Calculated properties

[r2SCAN] B2BiLuO6 (R-3, no. 148), (0001) surface plane: surface energy γ = 0.7 J/m²
[r2SCAN] Al3BiCr4Mg4S16 (P2/m, no. 10), (011) surface plane: surface energy γ = 1.0 J/m²
[r2SCAN] CuAl2-type NiTa2 (I4/mcm, no. 140), (321) surface plane, non-spin-polarized: surface energy γ = 3.0 J/m²
[r2SCAN] TaW15B16 (C2), (331) surface: surface energy γ = 2.6 J/m²
[r²SCAN+rVV10] Ag2ZnIn2S5 (Cm), (001) surface (remark: may be polar): surface energy γ = 0.6 J/m²
[r2SCAN] zinc blende indium nitride, (110) surface plane: surface energy γ = 1.5 J/m²
[r2SCAN] BGa7N8 (Cm, no. 8), (010) surface plane: surface energy γ = 2.3 J/m²
[r2SCAN] Co3ScSi2 (P6/mmm, no. 191), (11-21) surface plane, non-spin-polarized: surface energy γ = 2.3 J/m²